Calculated properties

We ran rev-vdW-DF2 on an ordered monolayer of the phosphonic acid C12H11O3P (R-PO(OH)2 → RPO3H* + ½ H2, R = biphenyl-4-yl) on bare Cu(111) (5.21 molecules per nm², 2 per cell) (remark: this kind of calculation missed its lab check) and found that its molecular layer thickness, taken as the vertical distance from the uncoated surface's top atom to the layer's top atom, H not counted is 11.4 angstrom.
When an ordered monolayer of the carboxylic acid C9H18O2 (R-COOH → RCOO* + H*, R = octyl, H* on a surface anion) on clean α-Al₂O₃(0001) surface (grafting density 3.41 molecules/nm², 2 per simulation cell) is calculated with rev-vdW-DF2 (remark: this kind of calculation missed its lab check), the molecular layer thickness, taken as the vertical distance from the uncoated surface's top atom to the layer's top atom, H not counted is 9.0 angstrom.
We ran rev-vdW-DF2 on an ordered monolayer of the phosphonic acid C2H7O3P (R-PO(OH)2 → RPO3H* + ½ H2, R = ethyl) on clean Mo(110) (grafting density 4.77 molecules/nm², 1 per simulation cell) (remark: this kind of calculation missed its lab check) and found that its molecular layer thickness, taken as the vertical distance from the uncoated surface's top atom to the layer's top atom, H not counted is 5.1 angstrom.
When an ordered monolayer of the sulfonic acid C18H38O3S (R-SO3H → RSO3* + H*, R = octadecyl, H* on a surface anion) on bare monoclinic HfO2(-111) (4.58 molecules per nm², 2 per cell) is calculated with rev-vdW-DF2 (remark: this kind of calculation missed its lab check), the molecular layer thickness, taken as the vertical distance from the uncoated surface's top atom to the layer's top atom, H not counted is 20.1 angstrom.
We ran rev-vdW-DF2 on an ordered monolayer of the thiol C7H8S (R-SH → RS* + H*, R = benzyl, H* on a surface anion) on bare Cu2O(111) (3.23 molecules per nm², 1 per cell) (remark: this kind of calculation missed its lab check; a non-stoichiometric surface may be more stable; includes a rearrangement of the surface) and found that its molecular layer thickness, taken as the vertical distance from the uncoated surface's top atom to the layer's top atom, H not counted is 5.1 angstrom.
When an ordered monolayer of the phosphonic acid C12H11O3P (R-PO(OH)2 → RPO3H* + ½ H2, R = biphenyl-4-yl) on clean W(110) (grafting density 4.72 molecules/nm², 2 per simulation cell) is calculated with rev-vdW-DF2 (remark: this kind of calculation missed its lab check), the molecular layer thickness, taken as the vertical distance from the uncoated surface's top atom to the layer's top atom, H not counted is 11.5 angstrom.
When an ordered monolayer of the amine C8H19N (R-NH2 → RNH2*, R = octyl) on bare monoclinic WO₃(001) substrate (grafting density 1.84 molecules/nm², 1 per simulation cell) is calculated with rev-vdW-DF2 (remark: this kind of calculation missed its lab check), the molecular layer thickness, taken as the vertical distance from the uncoated surface's top atom to the layer's top atom, H not counted is 3.4 angstrom.
When an ordered monolayer of the thiol C2H6S (R-SH → RS* + ½ H2, R = ethyl) on clean Ru(0001) (grafting density 5.29 molecules/nm², 1 per simulation cell) is calculated with rev-vdW-DF2 (remark: this kind of calculation missed its lab check), the molecular layer thickness, taken as the vertical distance from the uncoated surface's top atom to the layer's top atom, H not counted is 4.5 angstrom.
When an ordered monolayer of the thiol C18H38S (R-SH → RS* + ½ H2, R = octadecyl) on clean TiN(100) surface (grafting density 3.2 molecules/nm², 2 per simulation cell) is calculated with rev-vdW-DF2 (remark: this kind of calculation missed its lab check), the molecular layer thickness, taken as the vertical distance from the uncoated surface's top atom to the layer's top atom, H not counted is 14.7 angstrom.
When an ordered monolayer of the carboxylic acid C9H18O2 (R-COOH → RCOO* + ½ H2, R = octyl) on clean Co(0001) (grafting density 4.76 molecules/nm², 1 per simulation cell) is calculated with rev-vdW-DF2 (remark: this kind of calculation missed its lab check), the molecular layer thickness, taken as the vertical distance from the uncoated surface's top atom to the layer's top atom, H not counted is 11.1 angstrom.
We ran rev-vdW-DF2 on an ordered monolayer of the amine C4H11N (R-NH2 → RNH2*, R = butyl) on bare monoclinic ZrO₂(1̄11) substrate (grafting density 4.51 molecules/nm², 2 per simulation cell) (remark: this kind of calculation missed its lab check) and found that its molecular layer thickness, taken as the vertical distance from the uncoated surface's top atom to the layer's top atom, H not counted is 5.8 angstrom.
When an ordered monolayer of the thiol C12H26S (R-SH → RS* + ½ H2, R = dodecyl) on clean Au(111) (grafting density 5.49 molecules/nm², 2 per simulation cell) is calculated with rev-vdW-DF2 (remark: this kind of calculation missed its lab check; without the metal adatoms that real thiolates bind; without the herringbone reconstruction), the molecular layer thickness, taken as the vertical distance from the uncoated surface's top atom to the layer's top atom, H not counted is 16.0 angstrom.
When an ordered monolayer of the phosphonic acid C11H25O4P (R-PO(OH)2 → RPO3H* + H*, R = 11-hydroxyundecyl, H* on a surface anion) on bare anatase TiO2(101) (5.17 molecules per nm², 2 per cell) is calculated with rev-vdW-DF2 (remark: this kind of calculation missed its lab check; protons moved, so the layer isn't quite the equation's product), the molecular layer thickness, taken as the vertical distance from the uncoated surface's top atom to the layer's top atom, H not counted is 16.6 angstrom.